First-principles data

| compound | space group | theory | excess of the smallest direct bandgap over the fundamental bandgap at the DD-r2SCANH level [eV] |
|---|---|---|---|
| Lu2TeO6 | P42/mnm, tetragonal | DD-r2SCANH with spin-orbit coupling | 0.00 |